Calculated properties

a-InGaZnO4 (cooling rate 270 K/ps), Zn atom (bonded to 4 O; 3.77 Å from the defect) at interstitial H (charge +1; as a hydroxyl; nearest metals Ga at 2.3 Å, Ga at 2.7 Å, Zn at 2.7 Å, In at 2.8 Å and Zn at 3.0 Å) by LAK on r²SCAN geometries (remark: such values missed their lab check; a learned potential made the glass) -> ⁶⁷Zn NMR quadrupolar coupling parameter C_Q -26.0 MHz